DFT results

Cu(100) slab with a single Rh-for-Cu substitution at 5.4 Å depth by rev-vdW-DF2 → vertical offset of Rh above the highest atoms of the clean substrate -5.34 angstrom, deviation of the rhodium atom from the regular lattice position 0.02 angstrom, r(Rh–nearest Cu) 2.57 angstrom, q$_{Bader}$(Rh) -0.38 e, maximum atomic displacement d$_{max}$ in the host 0.05 angstrom